Computed values

1. the reaction RhCl(CO)* → Rh(CO)* + Cl* on Rh(100): optB88-vdW//rev-vdW-DF2 (remark: the same calculation in rev-vdW-DF2 missed its lab check) barrier height from the adsorbed reactant to the transition state 0.19 eV
2. reaction CHCHCHC* → CHCHC* + CH* on Al/Cu-terminated θ-CuAl2(101): r2SCAN+rVV10//rev-vdW-DF2 (remark: the same calculation in rev-vdW-DF2 missed its lab check) barrier height from the adsorbed reactant to the transition state 1.63 eV
3. reaction MoCp(CO)2(NO)* → Mo(cyclo[CCHCHCHCH])(CO)2(NO)* + H* on Mo(321) precovered with 10.8 O per nm², in-plane cell area 1.67 nm²: rev-vdW-DF2 (remark: this method missed its lab check on clean surfaces' barriers; the barrier may be too high, as the path starts above the reactants' lowest state) barrier height from the adsorbed reactant to the transition state 1.88 eV, energy of the activated complex relative to the reactant in the gas phase -1.25 eV, E_TS(covered) − E_TS(clean), both relative to the gas phase 3.88 eV
4. reaction Ru(CH2CHCHCH2)(PhEt)* → Ru(cyclo[C(CHCH3)CHCHCHCHCH])(CH2CHCHCH2)* + H* on Ru(0001) precovered with 5.0 O per nm², 1.59 nm² cell, PhEt: ethylbenzene: RPBE//rev-vdW-DF2 (remark: a pose with a barely broken bond is lower; an adsorbed state may be short-lived; the reactant is unbound in this method, so this means little) barrier height from the adsorbed reactant to the transition state 0.37 eV